First-principles data

Calculations on Pt₂Fe (Immm) with DFT (r2SCAN) yield a colour CIELAB (L*) of 84, a colour CIELAB (a*) of 0.00, a colour CIELAB (b*) of 0.00 and a colour CIELAB (C*) of 0.00.